rhombohedral Cd5Te4S (space group #160)
functional: HSE06 + SOC
600 K intrinsic carrier concentration: 2.7e+15 per cm³
900 K intrinsic carrier concentration: 8.6e+16 per cm³

Cu2CdGeTe3Se (space group Cm)
functional: HSE06 + SOC
300 K intrinsic carrier concentration: 1.9e+14 per cm³
600 K intrinsic carrier concentration: 1e+17 per cm³
900 K intrinsic carrier concentration: 1.2e+18 per cm³

monoclinic CdSnAsP (space group #9)
functional: r2SCAN + SOC
remark: The undoped crystal's own electrons and holes change the coefficient by 10 μV/K or more up to 10¹⁸ per cm³ at 600 K and up to 10¹⁹ at 900 K, and the second set's often at heavier doping and lower temperature too. Those values, of which some even have their sign reversed, hang on the gap, and on giving electrons and holes the same relaxation time. r2SCAN usually makes a gap too narrow. HSE06 gives these bands a gap of 0.74 eV
300 K intrinsic carrier concentration: 7.7e+14 per cm³
600 K intrinsic carrier concentration: 1.2e+17 per cm³
900 K intrinsic carrier concentration: 9.8e+17 per cm³

tetragonal CuGa2AsSe2 (space group #119)
functional: r2SCAN + SOC
remark: The undoped crystal's own electrons and holes change the coefficient by 10 μV/K or more up to 10¹⁸ per cm³ at 300 K, up to 10¹⁹ at 600 K and up to 10²⁰ at 900 K, and the second set's often at heavier doping and lower temperature too. Those values, of which some even have their sign reversed, hang on the gap, and on giving electrons and holes the same relaxation time. r2SCAN usually makes a gap too narrow. HSE06 gives these bands a gap of 0.82 eV
300 K intrinsic carrier concentration: 9.5e+16 per cm³
600 K intrinsic carrier concentration: 1.7e+18 per cm³
900 K intrinsic carrier concentration: 6.7e+18 per cm³

orthorhombic Zn2PdO4 (space group #74)
functional: r2SCAN + SOC
remark: The undoped crystal's own electrons and holes change the coefficient by 10 μV/K or more up to 10¹⁸ per cm³ at 300 K, up to 10²⁰ at 600 K and up to 10²⁰ at 900 K, and the second set's often at heavier doping and lower temperature too. Those values, of which some even have their sign reversed, hang on the gap, and on giving electrons and holes the same relaxation time. r2SCAN usually makes a gap too narrow. HSE06 gives these bands a gap of 1.53 eV
300 K intrinsic carrier concentration: 1.9e+17 per cm³
600 K intrinsic carrier concentration: 9e+18 per cm³
900 K intrinsic carrier concentration: 5e+19 per cm³

monoclinic Sr2Bi2O2S3 (space group #12)
functional: HSE06 + SOC
900 K intrinsic carrier concentration: 4.4e+15 per cm³

CuGa3As2Te2 (space group P-4m2)
functional: r2SCAN + SOC
remark: The undoped crystal's own electrons and holes change the coefficient by 10 μV/K or more up to 10¹⁹ per cm³ at 600 K and up to 10¹⁹ at 900 K, and the second set's often at heavier doping and lower temperature too. Those values, of which some even have their sign reversed, hang on the gap, and on giving electrons and holes the same relaxation time. r2SCAN usually makes a gap too narrow. HSE06 gives these bands a gap of 0.80 eV
300 K intrinsic carrier concentration: 5.5e+15 per cm³
600 K intrinsic carrier concentration: 6.3e+17 per cm³
900 K intrinsic carrier concentration: 4.8e+18 per cm³

tetragonal copper selenophosphate (Cu3PSe4) (space group #121)
functional: HSE06 + SOC
600 K intrinsic carrier concentration: 1e+16 per cm³
900 K intrinsic carrier concentration: 4.1e+17 per cm³

monoclinic K2Au2P2Se6 (space group #12)
functional: HSE06 + SOC
900 K intrinsic carrier concentration: 2.2e+15 per cm³

Cs2PSe5 (space group P-1)
functional: r2SCAN + SOC
900 K intrinsic carrier concentration: 1.1e+16 per cm³

hexagonal Sr3Ca3As4P2 (space group #189)
functional: r2SCAN + SOC
remark: The undoped crystal's own electrons and holes change the coefficient by 10 μV/K or more up to 10¹⁹ per cm³ at 600 K and up to 10²⁰ at 900 K, and the second set's often at heavier doping and lower temperature too. Those values, of which some even have their sign reversed, hang on the gap, and on giving electrons and holes the same relaxation time. r2SCAN usually makes a gap too narrow. HSE06 gives these bands a gap of 0.65 eV
300 K intrinsic carrier concentration: 1.3e+16 per cm³
600 K intrinsic carrier concentration: 1.3e+18 per cm³
900 K intrinsic carrier concentration: 8.5e+18 per cm³

orthorhombic barium disilicide
functional: HSE06 + SOC
600 K intrinsic carrier concentration: 4.8e+14 per cm³
900 K intrinsic carrier concentration: 7.6e+16 per cm³

ScPtP (space group Pnma)
functional: r2SCAN + SOC
remark: The undoped crystal's own electrons and holes change the coefficient by 10 μV/K or more up to 10²⁰ per cm³ at 300 K, up to 10²¹ at 600 K and up to 10²¹ at 900 K, and the second set's often at heavier doping and lower temperature too. Those values, of which some even have their sign reversed, hang on the overlap, and on giving electrons and holes the same relaxation time. r2SCAN can close a real gap. HSE06 gives these bands no gap
300 K intrinsic carrier concentration: 1e+20 per cm³
600 K intrinsic carrier concentration: 1.5e+20 per cm³
900 K intrinsic carrier concentration: 2.4e+20 per cm³

orthorhombic Ca3LaP2N (space group #71)
functional: r2SCAN + SOC
remark: The undoped crystal's own electrons and holes change the coefficient by 10 μV/K or more up to 10¹⁸ per cm³ at 900 K, and the second set's often at heavier doping and lower temperature too. Those values hang on the gap, and on giving electrons and holes the same relaxation time. r2SCAN usually makes a gap too narrow. HSE06 gives these bands a gap of 1.41 eV
600 K intrinsic carrier concentration: 1e+16 per cm³
900 K intrinsic carrier concentration: 3.6e+17 per cm³

monoclinic Hg2Ge2As3P (space group #5)
functional: HSE06 + SOC
300 K intrinsic carrier concentration: 3.7e+17 per cm³
600 K intrinsic carrier concentration: 1.6e+18 per cm³
900 K intrinsic carrier concentration: 4e+18 per cm³

LaCuMg2S4 (space group Cmcm)
functional: r2SCAN + SOC
900 K intrinsic carrier concentration: 1e+16 per cm³

orthorhombic Cd2BeO3 (space group #36)
functional: r2SCAN + SOC
remark: The undoped crystal's own electrons and holes change the coefficient by 10 μV/K or more up to 10¹⁸ per cm³ at 900 K, and the second set's often at heavier doping and lower temperature too. Those values hang on the gap, and on giving electrons and holes the same relaxation time. r2SCAN usually makes a gap too narrow. HSE06 gives these bands a gap of 2.15 eV
900 K intrinsic carrier concentration: 7.3e+16 per cm³

α-zirconium nitride iodide (space group #59)
functional: r2SCAN + SOC
900 K intrinsic carrier concentration: 6.4e+15 per cm³

chalcopyrite silver aluminum telluride
functional: r2SCAN + SOC
900 K intrinsic carrier concentration: 1.1e+15 per cm³

cubic TiRuRhAl (space group #216)
functional: HSE06 + SOC
300 K intrinsic carrier concentration: 5.5e+15 per cm³
600 K intrinsic carrier concentration: 1.3e+18 per cm³
900 K intrinsic carrier concentration: 1.1e+19 per cm³

Cu2MgSnTe4 (space group I-4)
functional: HSE06 + SOC
300 K intrinsic carrier concentration: 2.8e+14 per cm³
600 K intrinsic carrier concentration: 1.7e+17 per cm³
900 K intrinsic carrier concentration: 2.1e+18 per cm³

rhombohedral KPt2Se3 (space group #166)
functional: r2SCAN + SOC
remark: The undoped crystal's own electrons and holes change the coefficient by 10 μV/K or more up to 10¹⁹ per cm³ at 900 K, and the second set's often at heavier doping and lower temperature too. Those values, of which some even have their sign reversed, hang on the gap, and on giving electrons and holes the same relaxation time. r2SCAN usually makes a gap too narrow. HSE06 gives these bands a gap of 1.44 eV
600 K intrinsic carrier concentration: 2.1e+16 per cm³
900 K intrinsic carrier concentration: 8.2e+17 per cm³

orthorhombic perovskite barium metaplumbate
functional: HSE06 + SOC
300 K intrinsic carrier concentration: 1.9e+15 per cm³
600 K intrinsic carrier concentration: 6.1e+17 per cm³
900 K intrinsic carrier concentration: 5.2e+18 per cm³

orthorhombic CaAu2SnS4 (space group #23)
functional: HSE06 + SOC
900 K intrinsic carrier concentration: 4.8e+14 per cm³

tetragonal PbTiO4 (space group #109)
functional: r2SCAN + SOC
900 K intrinsic carrier concentration: 1.1e+16 per cm³

rhombohedral Bi6GeTe10 (space group #166)
functional: r2SCAN + SOC
remark: The undoped crystal's own electrons and holes change the coefficient by 10 μV/K or more up to 10¹⁹ per cm³ at 300 K, up to 10²⁰ at 600 K and up to 10²⁰ at 900 K, and the second set's often at heavier doping and lower temperature too. Those values, of which some even have their sign reversed, hang on the gap, and on giving electrons and holes the same relaxation time. r2SCAN usually makes a gap too narrow. HSE06 gives these bands a gap of 0.02 eV
300 K intrinsic carrier concentration: 2.1e+18 per cm³
600 K intrinsic carrier concentration: 1.4e+19 per cm³
900 K intrinsic carrier concentration: 4.2e+19 per cm³

cubic Ba2AgBi (space group #225)
functional: HSE06 + SOC
300 K intrinsic carrier concentration: 2.7e+17 per cm³
600 K intrinsic carrier concentration: 6.9e+18 per cm³
900 K intrinsic carrier concentration: 2.8e+19 per cm³

trigonal strontium metavanadate (SrV2O6) (space group #162)
functional: r2SCAN + SOC
900 K intrinsic carrier concentration: 6.1e+15 per cm³

MgHg3S4 (space group P-43m)
functional: HSE06 + SOC
900 K intrinsic carrier concentration: 1e+16 per cm³

Ba3Sr3As4P2 (space group P-62m)
functional: HSE06 + SOC
600 K intrinsic carrier concentration: 8.2e+15 per cm³
900 K intrinsic carrier concentration: 3.2e+17 per cm³

cubic Si3As4 (space group #215)
functional: HSE06 + SOC
600 K intrinsic carrier concentration: 1.6e+16 per cm³
900 K intrinsic carrier concentration: 6.1e+17 per cm³

cubic Li2MgSi (space group #215)
functional: HSE06 + SOC
300 K intrinsic carrier concentration: 3.4e+15 per cm³
600 K intrinsic carrier concentration: 1.1e+18 per cm³
900 K intrinsic carrier concentration: 9.5e+18 per cm³